- Ti3Ag2 in I4/mmm: PBEsol+DMFT largest lasting magnetic moment of any d shell in the paramagnetic regime 0.265 μB, largest unscreened (instantaneous) d-shell local moment 1.700 μB, mass enhancement factor 1.224